crystal & symmetry & method & result \\
\hline
NiZnGe & I4/mmm & DFT-r2SCAN & average atomic basin volume of nickel from Bader analysis 12.9 Å3; average atomic basin volume of zinc from Bader analysis 14.6 Å3; average atomic basin volume of germanium from Bader analysis 16.4 Å3 \\
Au6Ge2Sb & C2/m & DFT-r2SCAN & spectral extent of optical hyperbolicity 0.00 eV; average interband dielectric loss factor ε″ over the 800–2500 nm band 72 \\
Sc8Ni3 & C2/m & DFT-r2SCAN & Js 0.029 T; spin polarisation at the Fermi level 21 % \\
BiSAt & P2_1/m & r2SCAN+rVV10 & hole effective mass along b 0.85 m_e; hole mass mh at 7 degrees from [101] 0.90 m_e; hole mass mh at 10 degrees from [10−1] 3.2 m_e \\
Zr4IrC2 & Cmcm & DFT-r2SCAN & absorption cross section per particle volume (C_abs/V) for a small sphere immersed in water, 400 to 700 nm 16 μm²/μm³; absorption cross section per particle volume (C_abs/V) for a small sphere immersed in water, 700 to 1350 nm 5.3 μm²/μm³ \\
TaOBrCl2 & C2/m & r2SCAN+rVV10 & number of 3p electrons per chlorine atom in filled states 5.3; occupied Cl 3p band centre relative to the VBM -1.94 eV \\
Ca6Pb2NCl & Fm-3m & r2SCAN+rVV10 & E_form -1.2 eV per atom \\
Eu4Ir & I4_1/amd & DFT-r2SCAN & minimum Eu–Ir interatomic distance 2.85 angstrom \\